First-principles data

According to HSEsol, Ca2CuAu [Cmmm] has an average DOS within approximately ±0.4 eV of the Fermi level of 0.556 states/eV per atom.
According to SCAN+rVV10, Fe_Pd in tetragonal Ga1 Ni1 Pd1 [P4/nmm, tetragonal] (site fraction 1/8) has an average DOS within approximately ±0.4 eV of the Fermi level of 0.553 states/eV per atom, a spin polarisation of the electronic states near the Fermi level of -13.35 %, a total spin magnetic moment of the cell of 3.78 μB and a largest atomic spin magnetic moment of 2.981 μB.
At the BEEF-vdW level, orthorhombic Al6 Ru1 [Cmcm, orthorhombic] shows an average DOS within approximately ±0.4 eV of the Fermi level of 0.282 states/eV per atom.
At the HISS level, cubic Co3 Sn7 [Im-3m, cubic] shows an average DOS within approximately ±0.4 eV of the Fermi level of 0.249 states/eV per atom.
At the PBEsol level, rhombohedral Ga6 Hf1 Pt1 [R-3m, rhombohedral] shows an average DOS within approximately ±0.4 eV of the Fermi level of 0.296 states/eV per atom, a polycrystalline shear modulus in the Voigt-Reuss-Hill approximation of 45.47 GPa, a Young's modulus (Voigt–Reuss–Hill average) of 118.2 GPa, an elastic constant C11 of 223.7 GPa, an elastic constant C12 of 70.54 GPa and an elastic constant C13 of 61.44 GPa.
At the LDA level, cubic Mg1 N1 Sc3 [Pm-3m, cubic] shows an average DOS within approximately ±0.4 eV of the Fermi level of 0.943 states/eV per atom.
At the r2SCAN level, neutral V_Sn in rhombohedral In1 Ni3 Se2 Sn1 [R-3m, rhombohedral] (cell size N_atoms = 28) shows an average DOS within approximately ±0.4 eV of the Fermi level of 0.513 states/eV per atom.
According to TASK, Pb substituting for Ti in Ti2AlN [P63/mmc] (25% Pb) (remark: doubtful: the average over energy may be far from the value at the Fermi level itself, and can even change the other way) has an average DOS within approximately ±0.4 eV of the Fermi level of 0.404 states/eV per atom.
At the LDA level, neutral V_Si in tetragonal Ni2 Np1 Si2 [I4/mmm, tetragonal] (cell size N_atoms = 40) shows an average DOS within approximately ±0.4 eV of the Fermi level of 1.754 states/eV per atom, a spin polarisation of the electronic states near the Fermi level of 1.52 %, a total spin magnetic moment of the cell of 0.259 μB and a largest atomic spin magnetic moment of 3.176 μB.
According to rev-vdW-DF2, Zr_Ti in tetragonal Al2 Au1 Ti1 [P4/mmm, tetragonal] (with 8.33% zirconium) has an average DOS within approximately ±0.4 eV of the Fermi level of 0.477 states/eV per atom.
According to rVV10, Se_Br (next to 3 Mn) in rhombohedral Br4 Fe1 Mn1 [R-3m, rhombohedral] (site fraction 1/16) has an average DOS within approximately ±0.4 eV of the Fermi level of 0.586 states/eV per atom, a spin polarisation of the electronic states near the Fermi level of -45.70 %, a total spin magnetic moment of the cell of 35.05 μB and a largest atomic spin magnetic moment of 4.494 μB.
According to LDA, Zn_Pt (next to 4 Mg and 8 Pt) in tetragonal Ga1 Mg1 Pt6 [P4/mmm, tetragonal] (site fraction 1/24) has an average DOS within approximately ±0.4 eV of the Fermi level of 0.641 states/eV per atom.
At the SOGGA level, Li substituting for Cu (site 1 of 4) in PdAu2Cu4Sn5 [P3m1] (1 in 12) shows an average DOS within approximately ±0.4 eV of the Fermi level of 0.404 states/eV per atom.
According to r2SCAN, a neutral Hf-on-Ru antisite in Hf2MoRu [P4/mmm] (32-atom cell) has an average DOS within approximately ±0.4 eV of the Fermi level of 0.883 states/eV per atom.
At the LDA level, neutral Zn_Rh (next to 2 Ir, 8 Rh and 2 Zn) in tetragonal Ir1 Rh6 Zn1 [P4/mmm, tetragonal] (cell size N_atoms = 32) shows an average DOS within approximately ±0.4 eV of the Fermi level of 1.111 states/eV per atom.
At the HSE12s level, P_Se (4-fold site) in orthorhombic Cu1 Se1 [Cmcm, orthorhombic] (site fraction 1/18) shows an average DOS within approximately ±0.4 eV of the Fermi level of 0.281 states/eV per atom.
At the r2SCAN level, triclinic Ir1 Mg1 Ru1 Sc1 Zn2 [P1, triclinic] shows an average DOS within approximately ±0.4 eV of the Fermi level of 0.461 states/eV per atom and a formation energy referenced to the Amm2 phases of Mg2RuIrZn2 and Sc2RuIrZn2 of -14.73 meV atom⁻¹.
According to mBEEF, trigonal C2 Hf1 Ta1 [P3m1, trigonal] has an average DOS within approximately ±0.4 eV of the Fermi level of 0.235 states/eV per atom.
At the r2SCAN level, tetragonal Sb1 Ti3 [I4/mmm, tetragonal] shows an average DOS within approximately ±0.4 eV of the Fermi level of 1.009 states/eV per atom, a spin polarisation of the electronic states near the Fermi level of 9.90 % and a largest atomic spin magnetic moment of 0.780 μB.
At the r2SCAN level, rhombohedral Al1 Co2 Cu2 [R-3m, rhombohedral] (remark: doubtful: a missing or small moment may come from starting with too little spin, or none) shows an average DOS within approximately ±0.4 eV of the Fermi level of 0.837 states/eV per atom.
According to PBEsol, monoclinic Co3 Ni8 [C2/m, monoclinic] has an average DOS within approximately ±0.4 eV of the Fermi level of 1.267 states/eV per atom, a spin polarisation of the electronic states near the Fermi level of -67.70 % and a largest atomic spin magnetic moment of 1.727 μB.
According to HSE06, Hf_W (site 2 of 7) in tetragonal Nb1 Ta4 W11 [P-4m2, tetragonal] (with 4.55% hafnium) has an average DOS within approximately ±0.4 eV of the Fermi level of 0.470 states/eV per atom.
According to r2SCAN, monoclinic Ba1 Ca2 Mg9 [C2/m, monoclinic] has an average DOS within approximately ±0.4 eV of the Fermi level of 0.588 states/eV per atom.
According to r2SCAN+SOC, P substituting for As in SrRh6GeAs3 [P-6m2] (1 in 9) has an average DOS within approximately ±0.4 eV of the Fermi level of 0.449 states/eV per atom.
At the mBEEF level, trigonal C3 N3 Nb4 Ta2 [P-3m1, trigonal] shows an average DOS within approximately ±0.4 eV of the Fermi level of 0.304 states/eV per atom.
According to r2SCAN, NdCoSi3 [I4mm] has an average DOS within approximately ±0.4 eV of the Fermi level of 0.765 states/eV per atom, a spin polarisation of the electronic states near the Fermi level of 59.88 % and a largest atomic spin magnetic moment of 3.168 μB.
According to HSE03, Pd_Pt (next to 6 Al and 3 Zr) in hexagonal Al1 Pt1 Zr1 [P-62c, hexagonal] (site fraction 1/12) has an average DOS within approximately ±0.4 eV of the Fermi level of 0.348 states/eV per atom.
According to HSE06+D3(BJ), trigonal Pt4 Se5 Te5 Ti1 [P3m1, trigonal] has an average DOS within approximately ±0.4 eV of the Fermi level of 0.291 states/eV per atom, a spin polarisation of the electronic states near the Fermi level of 10.64 % and a largest atomic spin magnetic moment of 0.116 μB.
According to HSE06, P_As (next to 6 Rh and 3 Sc) in trigonal As1 Rh1 Sc1 [P31m, trigonal] (site fraction 1/9) has an average DOS within approximately ±0.4 eV of the Fermi level of 0.470 states/eV per atom.
According to HSE06, a neutral Ni-on-La antisite in La2Ni3AuAs4 [P-4m2] (30-atom cell) has an average DOS within approximately ±0.4 eV of the Fermi level of 0.328 states/eV per atom.
According to WC, neutral V_Ge in cubic Cd1 Ge1 Li2 [Fm-3m, cubic] (cell size N_atoms = 32) (remark: doubtful) has an average DOS within approximately ±0.4 eV of the Fermi level of 0.296 states/eV per atom.
According to r2SCAN, monoclinic B4 Mo1 W1 [Cm, monoclinic] has an average DOS within approximately ±0.4 eV of the Fermi level of 0.278 states/eV per atom.